Computed values

Calculations on the recoil ejection of Si from the surface of Si(100)-(2×1), with one F on each dimer atom (kick along the outward normal to the Si atom, which has 4 Si-Si bonds to the surface and lies 2.71 Å below the highest atom, 1.18 nm² cell at 0 K) with r2SCAN molecular dynamics (remark: this method missed its lab check on differences between elements' cohesive energies; it passes close to another atom) yield an E_th for recoil ejection of 13.0 eV and a ratio of threshold recoil energy to frozen-atom removal energy of 1.44.
With r2SCAN molecular dynamics, we obtain for the recoil ejection of HfF from the surface of rearranged form of amorphous HfO2 with F, then modified (O replaced by 2 F: 3.3 per nm²) (kick along the outward normal to the group HfF as a whole, which has 1 Hf-O and 5 Hf-F bonds to the surface and whose Hf lies 2.21 Å below the highest atom, 1.19 nm² cell at 0 K) (remark: not checked against measurements; it probably comes clear as an ion, and the cost of making it neutral is counted; may be off, as the trajectory didn't conserve energy well; a learned potential made the glass; the threshold for a recoil of one of its atoms alone could be quite different) a threshold recoil energy for ejection of Hf as HfF₅ of 15.0 eV.
Calculations on the recoil ejection of Cl from the surface of rearranged form of amorphous SiO2 with OH, then modified (added HCl: 2.8 per nm²) (kick along the outward normal to the Cl atom, which has no covalent bonds to the surface and lies 0.25 Å below the highest atom, 1.45 nm² cell at 0 K) with r2SCAN molecular dynamics (remark: not checked against measurements; it's an ion on the surface but leaves neutral, so this includes moving an electron; may be off, as the trajectory didn't conserve energy well; a learned potential made the glass) yield a threshold recoil energy for ejection of Cl as HCl of 1.88 eV.